DFT results

We ran HSE06-D3(BJ)//r2SCAN+rVV10 with a ωB97M-V cluster correction on the etch step (*Ge)(*Si)(*SiCl)GeCl + Cl(g) → (*Ge)(*SiCl)GeCl2 + *Si• (Cl• breaking the Ge-Si back bond, from the Ge side) on Si0.5Ge0.5(100)-(2×1), with one Cl on each dimer atom (at a site where one Ge atom starts bonded to Cl at 2.16, Si at 2.41, Si at 2.47, Ge at 2.44 Å, 1.22 nm² cell) (remark: not checked against measurements; its electronic state is in doubt; one random arrangement of the alloy; other bonds change too; without the halogen atom's spin-orbit coupling) and found that its ΔE_rxn (separated reactants → product) is -1.11 eV. We ran LDA on r2SCAN+rVV10 geometries on a free-standing ZrO2 slab (parent phase: polar orthorhombic Pca21, orientation: (111), cation layers: 10) (polarization along c, 1 OH⁻ adsorbed on the positive surface and 1 H⁺ on the negative surface per 46 Å² cell) (remark: not checked against measurements; the bare film is only metastable) and found that its adsorption energy ΔE_ads of H2O on the bare slab, normalized per pair of surface charges added (negative if stabilizing) is -3.414 eV. We ran ωB97X-D3(BJ) on an intermediate of the gas-phase ligand exchange Hf(N(CH3)2)4 + AlCl3 → Hf(N(CH3)2)3Cl + Al(N(CH3)2)Cl2 (singlet, with both the old and the new bonds) and found that its interatomic distance R(Hf-N) for the bond cleaved during the reaction is 2.27 Å, its Hf-N MBO (bond broken on reaction) is 0.53, its interatomic distance R(Al-Cl) for the bond cleaved during the reaction is 2.18 Å, its Al-Cl MBO (bond broken on reaction) is 0.87, its r(Hf–Cl) for the bond made in the reaction is 2.78 Å and its Mayer bond order for the hafnium–chlorine bond established in the course of the reaction is 0.36. When an O atom (bonded to 3 In and 1 Zn; 3.40 Å from the defect) at an O vacancy holding one H (charge +1; as H on metal; the missing O was bonded to 3 In and 1 Zn; nearest metals In at 2.2 Å, In at 2.3 Å, Zn at 2.7 Å, In at 2.7 Å and Zn at 3.6 Å) in amorphous In-Ga-Zn-O (In:Ga:Zn = 10:1:1) is calculated with r2SCAN (remark: such values missed their lab check; a learned potential made the glass), the oxygen-17 quadrupolar coupling C_Q is 2.25 MHz and the quadrupole asymmetry parameter η is 0.77. We ran HSE06 on the chlorine-on-oxygen substitutional defect in InGaZnO4 (amorphous) (O position, pre-defect bond distances (Å): 1.97 (Zn), 2.01 (Ga), 2.11 (In), 2.54 (In)) (remark: a learned potential made the glass; not checked against measurements; one site in one model) and found that its Fermi level, counted upwards from the conduction band minimum, at which the ion takes two electrons and parts into a neutral O vacancy and a distant ion (charge +1) is 0.15 eV. When the Al[CH3CH(CH2)CH3]2F adsorbate on the Al-terminated NiAl(100) slab is calculated with detailed balance with unit sticking on RPBE//rev-vdW-DF2 (remark: the same calculation in rev-vdW-DF2 missed its lab check on binding energies; some starts fell apart, so it may be short-lived), the log₁₀ of the desorption rate coefficient in s⁻¹ at 200 °C is 8.6, the log₁₀ of the desorption rate coefficient in s⁻¹ at 300 °C is 10.4 and the log₁₀ of the desorption rate coefficient in s⁻¹ at 400 °C is 11.6. We ran r2SCAN+rVV10 on 2L MoSSe (SMoSe–SeMoS, AbA BcB stacking) (vertical pressure P_z = 8 GPa, site labels in bottom-up order, uppercase anions) (remark: not checked against measurements) and found that its interlayer electron transfer (bottom to top) is 3.91 ×10¹² cm⁻². We ran r2SCAN + T-matrix and Boltzmann transport on B_Si in beta-Si3N4 (charge 0, 1 unpaired e⁻, defect conc. 1E20/cm³, temp. 300 K, BTE-RTA) (remark: this method missed its lab check; leaves out scattering by the defect's spin or reorientation; this method makes the pure crystal's conductivity far too high) and found that its frequency below which phonons contribute 50% of κ_L is 4.1 THz and its Λ_ph at 50% cumulative κ_ph is 360 nm. We ran r2SCAN+rVV10 on SiH3(NMe2) adsorbed on Ge(100)-(2×1), with one SH and one H on each dimer, and every SH on the same side of the row (adsorbed without dissociation, 0.78/nm²) (remark: at best metastable, as a reacted form is lower in r2SCAN+rVV10) and found that its slab deformation energy is 0.02 eV, its E_def(adsorbate) is 0.01 eV, its interaction term of the adsorption energy, with adsorbate and surface in their deformed geometries is -0.46 eV and its adsorption energy contribution from nonlocal vdW correlation is -0.30 eV. We ran r2SCAN+rVV10 on the band of the antisymmetric Mo-F stretch of F bonded to Mo (one mode per cell) at the reacting site after the step MoF6 → MoF5* + F* on clean monoclinic HfO2(-111) surface (cell area 1.3 nm²) (remark: not checked against measurements; other bonds also changed, which the equation doesn't show; the product may have lower forms) and found that its I_IR per cell (E ⊥ surface) is 0.0 km/mol. We ran r2SCAN molecular dynamics on the molybdenum recoil atom in MoS2 (2H polytype, bonded to 6 S, 150-atom cell at 0 K, r2SCAN+rVV10 lattice, recoil about 3° off [10-10] and 65° from a bonded neighbour, impact parameter 1.4 Å to the Mo atom 2.8 Å ahead, single trajectory at 51.4 eV recoil energy) and found that its potential energy relative to the perfect crystal at 69.03 fs is 36.08 eV, its potential energy relative to the perfect crystal at 103.77 fs is 41.17 eV, its potential energy relative to the perfect crystal at 150.85 fs is 36.60 eV, its potential energy relative to the perfect crystal at 228.98 fs is 31.55 eV, its potential energy relative to the perfect crystal at 340.24 fs is 30.71 eV and its potential energy relative to the perfect crystal at 509.25 fs is 24.72 eV. When the reaction Ir(C2H4)2(acac)* → Ir(CH3C(O)CC(CH3)O)(C2H4)2* + H* on Ir(111) precovered with 6.2 CH3 per nm² (1.61 nm² cell, acac: acetylacetonate) is calculated with harmonic transition-state theory on rev-vdW-DF2 (remark: this method missed its lab check on clean surfaces' barriers; may be too fast, as any rise to the separated fragments isn't counted), the log10 of the forward rate coefficient in s⁻¹ at 200 °C is -2.0, the log10 of the forward rate coefficient in s⁻¹ at 300 °C is 0.1, the log10 of the forward rate coefficient in s⁻¹ at 400 °C is 1.7 and the base-10 logarithm of the reaction probability per incident gas molecule at 300 °C, if not blocked by the layer is -12.3. We ran r2SCAN+rVV10 on the etch step (*O)2Si(OH)2 + H2O(g) → (*O)Si(OH)3 + *OH (H2O breaking the Si-O back bond; once the site has reacted with 1 H2O) on hydroxylated α-quartz SiO2(10-10) with 7.6 vicinal silanols nm⁻² (1.31 nm² surface cell) and found that its change in the slab's outward dipole per simulation cell from the unreacted surface to the products before desorption is 0.55 e Å. We ran r2SCAN ΔSCF on r2SCAN+rVV10 geometries on a surface Co atom (bonded to 9 Co, and to N and 2 Si of the adsorbate; level with the adsorbate-free surface's top heavy atom) beside intact adsorbed trisilylamine on Co(0001) (clean surface) (1.19 nm⁻² coverage) (remark: its lab check passed, but had no case like this; at best metastable, as a reacted form is lower; about the mean of a spin-split line) and found that its ΔE_B(Co 2p3/2) relative to the substrate line is 0.04 eV, its initial-state term of ΔE_B(Co 2p3/2) relative to the substrate line is 0.08 eV and its final-state relaxation term in BE(Co 2p3/2) − BE(substrate Co 2p3/2) is -0.04 eV. When polar orthorhombic (Pca21) Hf0.5Zr0.5O2 with Ba on 3.12% of the cation sites and compensating vacancies on 1.56% of the O sites ((111) film at -2% biaxial strain, one quasi-random Zr16Hf15BaO63 cell, uniform polarization reversal with oxygen crossing the cation planes, through Pbcm) is calculated with PBEsol (remark: the same calculation in r2SCAN+rVV10 missed its lab check; real films switch at far lower fields), the theoretical intrinsic coercivity from the steepest slope of the polarization-reversal path, forward is 16.6 MV/cm and the intrinsic E_c from the steepest slope of the path (backward) is 19.2 MV/cm. When an O atom (bonded to 4 Ga at 1.91 to 2.11 Å) in amorphous Ga2O3 (defect-free, quenched sample 7) is calculated with HSE06 on r2SCAN geometries (remark: such values missed their lab check; a learned potential made the glass), the oxygen-17 quadrupolar coupling C_Q is 2.24 MHz. When the ligand transfer F* + Sn(acac)2 → acac* + SnF(acac), which hands acac to the added Zr atom (originally bonded to 6 F) on β-ZrF4(100) with one added ZrF4 unit (1.54 nm² surface cell) is calculated with rev-vdW-DF2//r2SCAN+rVV10 (remark: not checked against measurements), the energy of reaction from isolated reactants to desorbed products, with the surface in its most stable structure found is -0.97 eV. When Al on In's site with added F near the interface of amorphous HfO2 on amorphous In2O3 (0.3 Å into the amorphous In2O3 from interface 1) is calculated with TASK (remark: one site in one model; shallow levels aren't counted; the passivant doesn't stay bonded at the defect; its depth differs with its charge), the lowest-formation-energy charge state with the Fermi level at the valence band edge of amorphous In2O3 is 0.00 e and the most stable charge state when E_F lies at the CBM of a-In2O3 is -1 e. We ran DD-PBE0 on missing oxygen atom in amorphous In-Zn oxide with an In-to-Zn atomic ratio of 1:3 (averaged over sites) (remark: a learned potential made the glass; not checked against measurements; leaves out sites that trap nothing, so probably too deep for the whole film; some of its traps are shallow in r2SCAN, and may ionise in a larger cell) and found that its transition level (0/+2) below E_c is -0.03 eV and its trap depth below E_C of the (+2/0) level, after any downhill migration hop in each charge state is -0.14 eV. When a F_O-N_O pair in rutile GeO2 (charge +1, spin 1/2, about C2v symmetry, nucleus: F with 3 Ge at 2.01 to 2.07 Å, part of the defect, 2.46 Å from the atom with the most spin) is calculated with r2SCAN on HSE06 geometries, the net spin within the atom's Voronoi cell is -0.003 electrons. When a P_Si-Y_Zr pair in zircon (ZrSiO4) (charge +1, spin 1/2, about Cs symmetry, nucleus: O with 1 Si at 1.69 Å, 1 Zr at 2.28 Å and 1 Y at 2.50 Å, with the most spin) is calculated with HSE06, the net p-electron spin within the atom's projector augmented-wave sphere is 0.596 electrons. We ran r2SCAN on an In atom (neighbours O at 2.06, 2.10, 2.11, 2.11 and 2.28 Å; nearest metal Zn at 2.99 Å; 2.26 Å from the defect) at an O vacancy (charge +2; the missing O was bonded to 4 In; nearest metals In at 2.3 Å, In at 2.5 Å, In at 2.6 Å, Zn at 3.2 Å and In at 3.4 Å) in amorphous In-Ga-Zn-O (In:Ga:Zn = 4:2:3) (remark: such values missed their lab check, which had only other elements; a learned potential made the glass) and found that its quadrupole coupling constant C_Q of ¹¹⁵In is 211 MHz and its quadrupole asymmetry parameter η is 0.17. We ran r2SCAN on vacancy-mediated Nb diffusion in Ni3Si in No. 221 (on the Ni sublattice, in a pair with one Ni vacancy) (remark: not checked against measurements) and found that its vacancy–solute binding energy, positive for attraction is 0.43 eV. We ran ωB97M-V//ωB97X-D3(BJ) on the reactant complex of the gas-phase abstraction Sc(acac)3 + OH → Sc(CH3C(O)CHC(CH2)O)(acac)2 + H2O (doublet; acac: acetylacetonate) (remark: not checked against measurements) and found that its H(298 K) − ΣH(free reactants, 298 K) is -38.6 kJ/mol. When Ge_Ga at the Ga core of the perfect 60° dislocation in GaAs in No. 216 (Burgers vector 1/2⟨110⟩, line along ⟨110⟩, glide plane (111), core structure: glide set, with a 5/7 ring and a single period, one defect per 16.0 Å of line) is calculated with HSE06 on r2SCAN geometries (remark: the same calculation in r2SCAN missed its lab check in Si; includes the potential of a charged line, which depends on the cell), the binding energy to the dislocation (positive = attractive) at a Fermi level 0.17 eV above the VBM is 0.28 eV and the binding energy to the dislocation (positive = attractive) at a Fermi level 1.08 eV above the VBM is 1.43 eV. We ran HISS on Rh_In in InP (total magnetic moment 0 μB for q = +2 and 1 μB for q = +1) (remark: such values missed their lab check) and found that its vertical emission energy for radiative electron capture at charge state +2 is 1.36 eV and its vertical photoionization energy for hole emission from charge state +2 is 0.36 eV. When an added Cl atom (bonded to 1 Al at 2.24 Å and 2 Hf at 2.59 to 2.63 Å; 1.9 Å into the amorphous HfO2 from the electrode's outer plane) at Cl on O's site (1.9 Å into the amorphous HfO2 from the electrode's outer plane) in a stack of Ti3AlC(001)/a-HfO2/Ti3AlC(001) stack is calculated with LAK ΔSCF on r2SCAN geometries (remark: atoms' shifts narrowly missed their lab check; one small model of the interface; the stack's own moments are left out; the oxide's binding energies are probably too high), the Fermi-level-referenced Cl 2p3/2 binding energy (calibrated with one measured line) is 200.52 eV. When an intermediate formed when Ga(C2H5)3 undergoes gas-phase ligand exchange with In(CH3)3 to yield Ga(C2H5)2(CH3) and In(C2H5)(CH3)2 (singlet spin state, has both the bonds the reaction breaks and those it forms, lies off the path) is calculated with ωB97X-D3(BJ), the interatomic distance R(Ga-C) for the bond cleaved during the reaction is 2.13 Å, the Ga-C MBO (bond broken on reaction) is 0.65, the interatomic distance R(In-C) for the bond cleaved during the reaction is 2.32 Å, the In-C MBO (bond broken on reaction) is 0.57, the r(Ga–C) for the bond made in the reaction is 2.26 Å and the Mayer bond order for the gallium–carbon bond established in the course of the reaction is 0.52. When the reaction Si-O + H2 → Si-H + H-O of one molecule with one Si-O bond in Zn2SiO4 in the amorphous state (single site picked for low TS energy, d(Si–O) = 1.6 Å, attacked Si coordination 4 O, leaving O coordination 1 Si + 1 Zn, ∠Si–O–Zn = 109°) is calculated with r2SCAN+rVV10 (remark: barely checked against measurements; a learned potential made the glass; probably about 0.2 eV too low, to judge by coupled cluster on molecules; the search is unsure in glasses with a metal; reducing the cations instead may be far more favourable; the highest of 2 saddles; includes the molecule's move from another atom, where it may react more easily; a higher saddle may lie on the way), the ΔE‡ relative to the molecule's lowest minimum beside the bond is 1.19 eV. We ran PBEsol on r2SCAN geometries on amorphous Zr41Si11N48 with one added Na atom (largest-void insertion with ionic relaxation, mean of the per-site values) (remark: not checked against measurements; a learned potential made the glass) and found that its solution energy with respect to elemental bulk Na is 0.19 eV. We ran rev-vdW-DF2 on an ordered monolayer of the phosphonic acid C10H6F17O3P (R-PO(OH)2 → RPO3H* + H*, R = 1H,1H,2H,2H-perfluorodecyl, H* on a surface anion) on pristine (1-102) face of the α polymorph of Al2O3 (2.74 molecules per square nanometre, with 2 in the computational cell) (remark: this kind of calculation missed its lab check; protons moved, so the layer isn't quite the equation's product) and found that its adlayer thickness from the outermost atom of the uncoated surface to that of the adsorbates, disregarding hydrogen is 12.8 Å. When a Pt atom (in C2H6Pt; bonded to 2 C, and to 2 Si and 2 Ni of the surface) of reacted Pt(MeCp)Me3 (split into C2H6Pt (on Ni and Si), C6H7 (on Ni and Si) and CH3 (on Si)) on NiSi(010) (clean surface, Pnma indexing, b = shortest axis) (0.89 nm⁻² coverage) is calculated with r2SCAN ΔSCF on r2SCAN+rVV10 geometries (remark: not checked against measurements; the thin slab distorts; the surface is metastable, as it has a lower form; other products may be lower; less sure for a transition metal in a compound), the core-level Pt 4f7/2 binding-energy shift (relative to Pt bonded to 8 C in gaseous Pt(MeCp)Me3, after adding the adsorbate-free surface's work function) is -2.06 eV, the initial-state part of the Pt 4f7/2 shift (relative to Pt bonded to 8 C in gaseous Pt(MeCp)Me3, after adding the adsorbate-free surface's work function) is 0.55 eV and the final-state (screening) part of the Pt 4f7/2 shift (relative to Pt bonded to 8 C in gaseous Pt(MeCp)Me3, after adding the adsorbate-free surface's work function) is -2.61 eV.